Crystal  Space group  Theory  Result
cubic Co$_{4}$RhTa  #216  DFT-PBEsol  elastic constant C44 103.8 GPa; largest spin moment on one atom 1.352 μB; Poisson's ratio (Hill average) 0.319; longitudinal speed of sound in a polycrystal 5.634 km/s; transverse speed of sound in a polycrystal 2.903 km/s; elastic Debye temperature 423.8 K
tetragonal CaRu$_{2}$Si$_{2}$Y  #99  PET-OMat-S (machine-learned potential)  elastic constant C44 35.40 GPa; Poisson's ratio (Hill average) 0.250; longitudinal speed of sound in a polycrystal 5.193 km/s; transverse speed of sound in a polycrystal 2.999 km/s; elastic Debye temperature 366.5 K
LiTlS  P3m1  PET-OMat-S (machine-learned potential)  elastic constant C44 1.05 GPa; Poisson's ratio (Hill average) 0.344; longitudinal speed of sound in a polycrystal 2.056 km/s; transverse speed of sound in a polycrystal 1.003 km/s; elastic Debye temperature 114.0 K
hexagonal BiLiMg  #186  PET-OMAD-S+D3(BJ) (machine-learned potential)  elastic constant C44 12.83 GPa; Poisson's ratio (Hill average) 0.373; longitudinal speed of sound in a polycrystal 2.932 km/s; transverse speed of sound in a polycrystal 1.321 km/s; elastic Debye temperature 154.9 K
hexagonal AuC$_{2}$PTa$_{4}$  #187  PET-OMat-S (machine-learned potential)  elastic constant C44 112.1 GPa; Poisson's ratio (Hill average) 0.292; longitudinal speed of sound in a polycrystal 4.964 km/s; transverse speed of sound in a polycrystal 2.688 km/s; elastic Debye temperature 367.9 K
trigonal Al$_{2}$AsBP$_{2}$  #156  PET-MAD-S 1.6+D3(BJ) (machine-learned potential)  elastic constant C44 54.40 GPa; Poisson's ratio (Hill average) 0.236; Vickers hardness (empirical estimate) 9.184 GPa; longitudinal speed of sound in a polycrystal 7.550 km/s; transverse speed of sound in a polycrystal 4.440 km/s; elastic Debye temperature 558.1 K
tetragonal Mg$_{2}$Pd  #140  DFT-PBEsol  elastic constant C44 27.61 GPa; Drude plasma energy (mean over directions) 5.126 eV; Drude plasma energy (in the basal plane) 5.609 eV; Drude plasma energy (along c) 3.988 eV; resistivity times mean free path, ρλ (mean over directions) 15.04 10⁻¹⁶ Ω m²; resistivity times mean free path, ρλ (in the basal plane) 12.59 10⁻¹⁶ Ω m²
BaZnGeSi2  I-4m2  PET-MAD-S 1.6 (machine-learned potential)  elastic constant C44 31.61 GPa; Poisson's ratio (Hill average) 0.309; longitudinal speed of sound in a polycrystal 4.344 km/s; transverse speed of sound in a polycrystal 2.285 km/s; elastic Debye temperature 275.6 K